Calculated properties

Ti2SnO6 [No. 162], p-type conduction by r2SCAN with spin–orbit coupling => 600 K Seebeck coefficient when doped to 1e+18 carriers per cubic centimeter 756 μV K⁻¹, 600 K Seebeck coefficient when doped to 1e+19 carriers per cubic centimeter 558 μV K⁻¹, 600 K Seebeck coefficient when doped to 1e+20 carriers per cubic centimeter 362 μV K⁻¹, 600 K Seebeck coefficient when doped to 1e+21 carriers per cubic centimeter 184 μV K⁻¹